According to B3LYP-D4/C-PCM, the second transition state in the aqueous cleavage of the Si-O bond of Si(OH)2-O in the ring Si(OH)2O(SiH2O)4 (a cluster model of SiO2) by F⁻ with NH4⁺ (3 further explicit waters, etchant at 1 mol/L, its parts already together, associative path; at this point: Si-O breaks) has a Si-O distance (bond to the leaving group) of 2.349 Å and a magnitude of the imaginary frequency of 184 cm-1.
At the RPBE on r2SCAN geometries level, Ni impurity in cubic Mo3Si [Pm-3n, cubic] (Δμ_i ≤ 0 and vacancy E_f ≥ 0 as the only bounds on the rich limits, no limits from other compounds) (remark: not checked against measurements) shows an equilibrium activation energy of diffusion as an interstitial, from its most stable site (Mo-rich) of 5.09 eV and an equilibrium activation energy of diffusion as an interstitial, from its most stable site (Si-rich) of 4.20 eV.
According to PBEsol ΔSCF on r2SCAN+rVV10 geometries, a surface O atom (bonded to Si, and to Ge of the adsorbate; level with the adsorbate-free surface's top heavy atom; one of 2 alike) beside the adsorbed product of the step O-H* + O-GeCl3* → (O)2GeCl2* + HCl (earlier: GeCl4 binds at O-H and loses Cl as HCl) on a-SiO2 with OH coverage of 4.1 nm⁻² (θ = 0.69 nm⁻²) (remark: its lab check passed, but had no case like this; one small patch, and a learned potential made the glass; the surface is metastable, as it has a lower form; the product may have lower forms) has a core-level O 1s binding energy (from the vacuum level of the adsorbate-free surface, calibrated to one measured line) of 538.11 eV and a core-level O 1s binding-energy shift (relative to the substrate's own line) of -0.06 eV.
According to rev-vdW-DF2//r2SCAN+rVV10, the reaction Si-H* + Ti(NMe2)4 → Si-Ti(NMe2)3* + HNMe2 (ligand exchange on a hydrogen-ended surface) on hydrogen-terminated (100) surface of Si0.5Ge0.5 (2×1 reconstruction, one H per dimer atom) (1.22 nm² slab cell) (remark: not checked against measurements; one random arrangement of the alloy) has an adsorption energy before reaction (negative if bound) of -0.58 eV, a reaction energy (from the separated reactants to the separated products) of -0.10 eV, a reaction energy (from the separated reactants to the adsorbed products, before desorption) of -0.18 eV and a desorption energy of the gaseous product of 0.08 eV.
At the HSE06 ΔSCF on r2SCAN geometries level, an O atom (neighbours Ga at 1.81 Å (which has 4 O), Zn at 1.93 Å (4 O), Zn at 1.95 Å (4 O); 2.73 Å from the defect) at an O vacancy with one H 3.6 Å away (charge -1; as H on metal; the missing O was bonded to 1 Ga and 3 Zn; the metals nearest to the vacant site are Zn at 1.2 Å, Ga at 1.6 Å, Zn at 2.4 Å, Ga at 3.0 Å and Ga at 3.5 Å) in amorphous In-Ga-Zn oxide (In:Ga:Zn = 1:3:2) (remark: not checked against measurements; a learned potential made the glass; metals trap two of the electrons, and in HSE06 such forms are almost never as stable as charge +1; without the cell's charged background, about 0.2 eV higher per unit of positive charge) shows a core-level O 1s binding-energy shift (relative to its element's mean in the defect-free film) of -0.76 eV.
At the DFT-PBEsol level, Si at the fcc Al Σ19(331)[1-10] symmetric tilt grain boundary (solute concentration at the boundary of 1 atom/0.87 nm²) (remark: only its sign in r2SCAN was checked against measurements) shows a Rice-Wang change in the work of separation per solute atom (negative if embrittling) (solute at its most stable site on either fracture surface) of -0.09 eV.
According to DFT (r2SCAN), a Zn atom (bonded to 4 O at 1.93 to 1.99 Å) in amorphous In-Ga-Zn-O (In:Ga:Zn = 2:1:3) (melt-quench model no. 3, without defects) (remark: such values missed their lab check; a learned potential made the glass) has a quadrupole coupling C_Q of ⁶⁷Zn of 25.2 MHz and a field-gradient asymmetry η of 0.25.
At the DFT (LDA) level, perovskite PbTiO3 ((111) film at 0% biaxial strain, space group Cm, pseudocubic axes a ≤ b ≤ c, single domain at 0 K and fixed strain) (remark: the same calculation in r2SCAN+rVV10 missed its lab check; the cell is polar, so this may be a frozen ferroelectric's response) shows a lowest principal static permittivity of 38.5, a middle principal static permittivity of 393 and a highest principal static permittivity of 530.
At the r2SCAN + transition-state theory level, interstitial H in amorphous In-Si-O with an In/Si atomic ratio of 5/1 (155-atom supercell, sample 5) (remark: a learned potential made the glass; the activation energy is too high, to judge by measurements on In-Ga-Zn oxides) shows an activation energy of the defect's diffusivity (charge +1, 100 to 400 °C) of 1.20 eV and a log10 of the diffusivity's Arrhenius prefactor in cm²/s (charge +1, 100 to 400 °C) of -1.0.
According to DFT (r2SCAN), interstitial Co in BN [F-43m] (in the lowest form on its migration path) (remark: a rival form or path lies close; not checked against measurements) has a lowest principal value of the elastic dipole (positive if it expands the crystal) (charge +1, Fermi level at the valence band top) of 28.3 eV, a middle principal value of the elastic dipole (positive if it expands the crystal) (charge +1, Fermi level at the valence band top) of 41.2 eV and a highest principal value of the elastic dipole (positive if it expands the crystal) (charge +1, Fermi level at the valence band top) of 41.2 eV.
At the DD-PBE0 on HSE06 geometries level, a vacancy of Ga next to interstitial H in zinc-blende GaP [F-43m] (charge -1, spin 1/2, about Cs symmetry, nucleus: Ga with 4 P at 2.35 to 2.38 Å, 2.35 Å from the atom with the most spin, mean of 2 alike) (remark: the isotropic part lacks core polarization) shows an isotropic ⁶⁹Ga hyperfine coupling a of -33.6 MHz and an axial ⁶⁹Ga hyperfine coupling b (A∥ = a + 2b) of 3.33 MHz.
According to DFT (r2SCAN), cubic AlAs [F-43m, cubic] (equitriaxial tensile stress state) has a hydrostatic tensile stress (at 12% mean linear strain) of 12.2 GPa, a hydrostatic tensile stress (at 14% mean linear strain) of 12.5 GPa, a hydrostatic tensile stress (at 16% mean linear strain) of 12.5 GPa, a hydrostatic tensile stress (at 18% mean linear strain) of 12.3 GPa and a hydrostatic tensile stress (at 20% mean linear strain) of 12.0 GPa.
According to RPBE+D4, C at the coincidence interface of Cu(111) with two sheets of 2H-MoS2 (areal solute density 1/1.04 nm⁻², commensurate 19:12 surface cells, θ = 6.6°, ε(MoS2) = -0.2%, -0.2%) (remark: not checked against measurements; an idealized interface, with no sites tried inside the MoS2) has a segregation energy from an interstitial site in bulk Cu (negative if bound) (most stable site) of -0.22 eV.
According to ωB97M-V//ωB97X-D3(BJ), the gas-phase dissociation YCl2(NMe2)⁻ → YCl2⁻ + NMe2 (remark: not checked against measurements) has a dissociation energy at 0 K of 3.15 eV.
At the r2SCAN+rVV10 level, Si2Cl6/a-HfO2 (6.7 F nm⁻²) (coverage 0.84 × 10¹⁴ cm⁻², molecular state) (remark: one small patch, and a learned potential made the glass; the surface is metastable, as it has a lower form; at best metastable, as a reacted form is lower in r2SCAN+rVV10) shows a shortest bond from adsorbate Cl to surface Hf of 2.91 Å, a largest change in Si-Cl bond length on adsorption of 0.035 Å and a largest change in Si-Si bond length on adsorption of 0.027 Å.
At the DD-PBE0 on HSE06 geometries level, Ir on Ti's site in tetragonal SrTiO3 [I4/mcm] (charge 0, spin 1/2, about C1 symmetry, nucleus: Sr with 12 O at 2.65 to 2.87 Å, 3.38 Å from the atom with the most spin) (remark: some of the distortion may be the host's own) shows a net spin on the atom (in its Voronoi cell) of 0.001 electrons.
According to HSE06-D3//r2SCAN+rVV10, SiMe3(NHSiMe3) adsorbed on bare In0.5Ga0.5As(110) (coverage 0.51 × 10¹⁴ cm⁻², molecular state) (remark: the same calculation in r2SCAN+rVV10 missed its lab check; the alloy is an ordered stand-in) has an adsorption energy (negative if bound) of -1.18 eV.
According to hybrid DFT (HSE06), tetragonal (P42/nmc) Hf0.5Zr0.5O2 with Mg on 6.25% of the cation sites and Nb on 12.5% of the cation sites (stress-free, one quasi-random Hf13Zr13Nb4Mg2O64 cell) (remark: not checked against measurements; the tetragonal cell is distorted, and is tetragonal only on average) has a mean optical permittivity of 4.60.
According to RPBE//rev-vdW-DF2, Al(CH3CH(CH2)CH3)2(hfac) adsorbed on Al/Cu-terminated θ-CuAl2(101) (hfac: hexafluoroacetylacetonate) (remark: the same calculation in rev-vdW-DF2 missed its lab check; the surface itself rearranges) has an adsorption energy (negative if bound) of 0.45 eV and a formation energy (against Al(s), CH4(g), H2O(g), HF(g) and H2(g)) of 16.68 eV.
At the HSE06 at r2SCAN's lattice level, a Li_Ga-In_Ga pair in wurtzite GaN [P63mc, hexagonal] (charge -2, Cs symmetry, local vibrational mode: the highest of 9, mostly of atoms other than the defect's Li) (remark: may lie within the host's longitudinal optical band) shows a harmonic wavenumber of 775 cm-1.
At the ωB97M-V/SMD//B3LYP-D4 with no outer waters level, [Ru(C2H8N2)2(OH)(H2O)]²⁺(aq) (octahedral, doublet, ligand bound by 4 amine N; ligand, in any protonation state: ethylenediamine) shows a Wiberg bond order from Ru to the ligand's amine N of 0.39, a Wiberg bond order from Ru to hydroxide of 0.73 and a Wiberg bond order from Ru to water of 0.27.
According to ωB97M-V//ωB97X-D3(BJ), the gas-phase dissociation Cu(nacnac)(N2) → Cu(N2) + nacnac (nacnac: N,N'-dimethyl-2,4-pentanediiminato) (remark: not checked against measurements; a ligand is only loosely held, with no true bond) has a bond dissociation energy at 0 K of 3.96 eV.
At the HSE06-D3(BJ)//r2SCAN+rVV10 level, the reaction Al(OH)* + F* + H2O(g) → Al(OH)2* + HF(g) at a top Al atom (originally bonded to 5 F) on α-AlF3(01-12) at its fivefold site (1.92 nm² cell) (remark: not checked against measurements) shows a reaction energy of the ligand's uptake of 0.18 eV.
At the HSE06 ΔSCF on r2SCAN+rVV10 geometries level, a Mo atom (bonded to O and 4 Cl, and to O of the surface) of intact adsorbed MoOCl4 on anatase TiO2(001) hydroxylated to 4.7 terminal OH groups/nm² (θ = 0.78 nm⁻²) (remark: not checked against measurements; the real surface's full reconstruction is left out; less sure, as electrons probably drifted into a level that the hole pulls down; less sure for a transition metal in a compound) shows a core-level Mo 3d5/2 binding-energy shift (relative to Mo bonded to O and 4 Cl in gaseous MoOCl4) of -1.24 eV.